When the reaction Rh(EtCp)(cod)(g) + 9/2 CH3CH(CH3)OH(g) → Rh(s) + 9/2 CH3C(CH3)O(g) + 15/2 C2H4(g) (cod: 1,5-cyclooctadiene) is calculated with optB88-vdW//rev-vdW-DF2 (remark: this method missed its lab check, putting depositions too far uphill), the E_elec(products) − E_elec(reactants) is 5.49 eV, the free energy of reaction, ΔGr, at 200 °C and a partial pressure of 1 bar for each gas is -1.08 eV, the free energy of reaction, ΔGr, at 300 °C and a partial pressure of 1 bar for each gas is -2.29 eV and the free energy of reaction, ΔGr, at 400 °C and a partial pressure of 1 bar for each gas is -3.48 eV.
When the reaction Ta(CH3O)5(g) + 2 SiH2Cl2(g) → TaSi2(s) + 5 CO(g) + 15/2 H2(g) + 4 HCl(g) is calculated with RPBE//rev-vdW-DF2 (remark: this method missed its lab check, putting depositions too far uphill), the E_elec(products) − E_elec(reactants) is 11.83 eV, the free energy of reaction, ΔGr, at 200 °C and a partial pressure of 1 bar for each gas is 1.67 eV, the free energy of reaction, ΔGr, at 300 °C and a partial pressure of 1 bar for each gas is -0.05 eV and the free energy of reaction, ΔGr, at 400 °C and a partial pressure of 1 bar for each gas is -1.77 eV.
When the reaction Ni(iPr-amd)2(g) + 2 SiH4(g) → NiSi2(s) + 2 CH3CH(CH3)NC(CH3)NC(CH3)CH3(g) + 5 H2(g) (iPr-amd: N,N'-diisopropylacetamidinate) is calculated with RPBE//rev-vdW-DF2 (remark: this method missed its lab check, putting depositions too far uphill), the E_elec(products) − E_elec(reactants) is -0.87 eV, the free energy of reaction, ΔGr, at 200 °C and a partial pressure of 1 bar for each gas is -3.93 eV, the free energy of reaction, ΔGr, at 300 °C and a partial pressure of 1 bar for each gas is -4.47 eV and the free energy of reaction, ΔGr, at 400 °C and a partial pressure of 1 bar for each gas is -5.02 eV.
We ran RPBE//rev-vdW-DF2 on the reaction Ir(acac)3(g) + 6 HCHO(g) → Ir(s) + 9/2 C2H4(g) + 12 CO(g) + 15/2 H2(g) (acac: acetylacetonate) (remark: this method missed its lab check, putting depositions too far uphill) and found that its E_elec(products) − E_elec(reactants) is 9.11 eV, its free energy of reaction, ΔGr, at 200 °C and a partial pressure of 1 bar for each gas is -4.89 eV, its free energy of reaction, ΔGr, at 300 °C and a partial pressure of 1 bar for each gas is -7.35 eV and its free energy of reaction, ΔGr, at 400 °C and a partial pressure of 1 bar for each gas is -9.82 eV.
We ran r2SCAN+rVV10//rev-vdW-DF2 on the reaction Ru(acac)3(g) + 3/2 H2(g) → Ru(s) + 6 C2H4(g) + 3 CO2(g) (acac: acetylacetonate) (remark: this method missed its lab check, putting depositions too far uphill) and found that its E_elec(products) − E_elec(reactants) is 3.75 eV, its free energy of reaction, ΔGr, at 200 °C and a partial pressure of 1 bar for each gas is -1.52 eV, its free energy of reaction, ΔGr, at 300 °C and a partial pressure of 1 bar for each gas is -2.56 eV and its free energy of reaction, ΔGr, at 400 °C and a partial pressure of 1 bar for each gas is -3.57 eV.
We ran r2SCAN+rVV10//rev-vdW-DF2 on the reaction 2 Ni(CH2CHCH2)2(g) + 3 Al(CH3)3(g) → Ni2Al3(s) + 21/2 C2H2(g) + 13 H2(g) (remark: this method missed its lab check, putting depositions too far uphill) and found that its E_elec(products) − E_elec(reactants) is 25.73 eV, its free energy of reaction, ΔGr, at 200 °C and a partial pressure of 1 bar for each gas is 11.83 eV, its free energy of reaction, ΔGr, at 300 °C and a partial pressure of 1 bar for each gas is 9.53 eV and its free energy of reaction, ΔGr, at 400 °C and a partial pressure of 1 bar for each gas is 7.20 eV.
When the reaction 3 Ir(CH2CHCH2)(CO)3(g) + SiHCl3(g) + 5/2 H2(g) → Ir3Si(s) + 3 CH3CHCH2(g) + 9 CO(g) + 3 HCl(g) is calculated with RPBE//rev-vdW-DF2 (remark: this method missed its lab check, putting depositions too far uphill), the E_elec(products) − E_elec(reactants) is 4.48 eV, the free energy of reaction, ΔGr, at 200 °C and a partial pressure of 1 bar for each gas is -1.75 eV, the free energy of reaction, ΔGr, at 300 °C and a partial pressure of 1 bar for each gas is -2.99 eV and the free energy of reaction, ΔGr, at 400 °C and a partial pressure of 1 bar for each gas is -4.20 eV.
We ran r2SCAN+rVV10//rev-vdW-DF2 on the overall ALD reaction MoCl4(g) + 2 SiH4(g) → Mo(s) + 2 SiCl2(g) + 4 H2(g) (remark: this method missed its lab check, putting depositions too far uphill) and found that its E_elec(products) − E_elec(reactants) is 1.00 eV, its free energy of reaction, ΔGr, at 200 °C and a partial pressure of 1 bar for each gas is -0.92 eV, its free energy of reaction, ΔGr, at 300 °C and a partial pressure of 1 bar for each gas is -1.28 eV and its free energy of reaction, ΔGr, at 400 °C and a partial pressure of 1 bar for each gas is -1.65 eV.
We ran optB88-vdW//rev-vdW-DF2 on the reaction 3 MoOCl4(g) + SiCl4(g) + 11 H2(g) → Mo3Si(s) + 16 HCl(g) + 3 H2O(g) (remark: this method missed its lab check, putting depositions too far uphill) and found that its E_elec(products) − E_elec(reactants) is 5.53 eV, its free energy of reaction, ΔGr, at 200 °C and a partial pressure of 1 bar for each gas is 2.82 eV, its free energy of reaction, ΔGr, at 300 °C and a partial pressure of 1 bar for each gas is 2.14 eV and its free energy of reaction, ΔGr, at 400 °C and a partial pressure of 1 bar for each gas is 1.48 eV.
We ran optB88-vdW//rev-vdW-DF2 on the reaction Ru(chd)(CO)3(g) + 6 Al(C2H5)3(g) → RuAl6(s) + C6H6(g) + 9 C2H4(g) + 9 C2H6(g) + 3 CO(g) + H2(g) (chd: 1,3-cyclohexadiene) (remark: this method missed its lab check, putting depositions too far uphill) and found that its E_elec(products) − E_elec(reactants) is 2.21 eV, its free energy of reaction, ΔGr, at 200 °C and a partial pressure of 1 bar for each gas is -8.13 eV, its free energy of reaction, ΔGr, at 300 °C and a partial pressure of 1 bar for each gas is -10.11 eV and its free energy of reaction, ΔGr, at 400 °C and a partial pressure of 1 bar for each gas is -12.04 eV.
We ran RPBE//rev-vdW-DF2 on the reaction TiCpCl3(g) + 7/6 Si3H8(g) → TiSi2(s) + CpH(g) + 3/2 SiCl2(g) + 25/6 H2(g) (remark: this method missed its lab check, putting depositions too far uphill) and found that its E_elec(products) − E_elec(reactants) is 2.48 eV, its free energy of reaction, ΔGr, at 200 °C and a partial pressure of 1 bar for each gas is -0.20 eV, its free energy of reaction, ΔGr, at 300 °C and a partial pressure of 1 bar for each gas is -0.70 eV and its free energy of reaction, ΔGr, at 400 °C and a partial pressure of 1 bar for each gas is -1.21 eV.
When the reaction Ti(N(CH3)2)3Cp(g) + 8 Al(CH3)2Cl(g) + 9/2 H2(g) → Al3Ti(s) + AlCp(g) + 4 Al(CH3)Cl2(g) + 3 CH3NCH2(g) + 12 CH4(g) is calculated with RPBE//rev-vdW-DF2 (remark: this method missed its lab check, putting depositions too far uphill), the E_elec(products) − E_elec(reactants) is -3.90 eV, the free energy of reaction, ΔGr, at 200 °C and a partial pressure of 1 bar for each gas is -6.50 eV, the free energy of reaction, ΔGr, at 300 °C and a partial pressure of 1 bar for each gas is -7.12 eV and the free energy of reaction, ΔGr, at 400 °C and a partial pressure of 1 bar for each gas is -7.71 eV.